Calculated properties

[r²SCAN+rVV10] VC (vanadium carbide) [P63/mmc]: magnetic moment per atom = 0.00 μB/atom
[r2SCAN] KTi6Bi2 [P4/mmm] (remark: the magnetic order is undecided): magnetic moment per atom = 0.12 μB/atom
[r2SCAN] Bi6PoO12 [R-3]: magnetic moment per atom = 0.00 μB/atom
[r2SCAN] V4CrRu [Cmmm]: magnetic moment per atom = 0.00 μB/atom
[r2SCAN] ScSnP2 (scandium tin phosphide) [R-3m]: magnetic moment per atom = 0.00 μB/atom
[r²SCAN+U] Rh11VO18 (rhodium vanadium oxide) [P3] (remark: the magnetic order is undecided): magnetic moment per atom = 0.07 μB/atom
[r²SCAN+rVV10] Hf2Sb3 [P4/nmm]: magnetic moment per atom = 0.00 μB/atom
[rev-vdW-DF2] CsBi(CO3)2 [P21]: magnetic moment per atom = 0.00 μB/atom
[r²SCAN+rVV10] ZnSi3As2 [P-3m1]: magnetic moment per atom = 0.00 μB/atom
[r2SCAN] BaLaO2 (barium lanthanum oxide) [I41/amd]: magnetic moment per atom = 0.00 μB/atom
[HSE06] Sc4Ga2O9 [Cmc21]: magnetic moment per atom = 0.00 μB/atom
[r2SCAN] Ni-Zn-Al compound NiZnAl2 [Fm-3m]: magnetic moment per atom = 0.00 μB/atom
[r²SCAN+rVV10] Tl3VO4 (thallium vanadium oxide) [Imm2]: magnetic moment per atom = 0.00 μB/atom
[r2SCAN] Ti2MoC2 (titanium molybdenum carbide) [C2/m]: magnetic moment per atom = 0.00 μB/atom
[r2SCAN] K2GeH2 [P21/m]: magnetic moment per atom = 0.00 μB/atom
[r²SCAN+U] TiVO3 (titanium vanadium oxide) [R3c]: magnetic moment per atom = 0.00 μB/atom
[r²SCAN+U] Ti2O3 (titanium oxide) [Pbcn]: magnetic moment per atom = 0.00 μB/atom
[r²SCAN0] Tm10Zr4O23 (thulium zirconium oxide) [Amm2] (remark: 4f moments left out): magnetic moment per atom = 0.00 μB/atom
[PBEsol] Mg14Ti7O12N9 [P-3m1]: magnetic moment per atom = 0.00 μB/atom
[r2SCAN] Bi2Nb9O7 (bismuth niobium oxide) [I4mm] (remark: the magnetic order is undecided): magnetic moment per atom = 0.03 μB/atom
[HSEsol] IrPTe [Pbca]: magnetic moment per atom = 0.00 μB/atom
[HSEsol] HgBe2Te3 (mercury beryllium telluride) [Cc]: magnetic moment per atom = 0.00 μB/atom
[r²SCAN+rVV10] InZr2Te4 [P2/m]: magnetic moment per atom = 0.00 μB/atom
[r²SCAN+rVV10] cooperite (PtS): magnetic moment per atom = 0.00 μB/atom
[r²SCAN+rVV10] Er3BiMgSe3 (erbium bismuth magnesium selenide) [Pm-3m] (remark: 4f moments left out): magnetic moment per atom = 0.00 μB/atom
[r2SCAN] K2Zn(CN)4 [Fd-3m]: magnetic moment per atom = 0.00 μB/atom
[r2SCAN] Mg-Bi compound Mg3Bi2 [Ia-3]: magnetic moment per atom = 0.00 μB/atom
[r2SCAN] V3B2 (vanadium boride) [P4/mbm]: magnetic moment per atom = 0.00 μB/atom
[r2SCAN] Tb4YN3 (terbium yttrium nitride) [R-3m] (remark: 4f moments left out): magnetic moment per atom = 0.04 μB/atom
[HSE06] Rb2Pb2O3 (rubidium lead oxide) [I213]: magnetic moment per atom = 0.00 μB/atom
[r²SCAN+rVV10] BeSiS3 [C2221]: magnetic moment per atom = 0.00 μB/atom
[r²SCAN+rVV10] Cd5P2I4 [C222]: magnetic moment per atom = 0.00 μB/atom